{"compound": "BrClMg2S4Sb2", "space_group": "No. 8", "method": "MACE-MPA-0 (machine-learned potential)", "volume per atom [Å³ per atom]": 23.8}
{"compound": "Al2AsCuTe2", "space_group": "No. 119", "method": "LDA+U", "volume per atom [Å³ per atom]": 25.0}